Computed values

1. TaTiVN3 (space group P-6): PBEsol+DMFT maximum PM-phase persistent d-shell moment 0.160 Bohr magnetons, largest instantaneous d-electron local moment 1.724 Bohr magnetons, m*/m_band 1.191